Calculated properties

formula  system  functional  remark  γ_surf [J/m²]
hexagonal molybdenum disilicide(0001) surface  8.8 Å thick film  PBE  doubtful: it includes the strain energy of another functional's geometry  2.02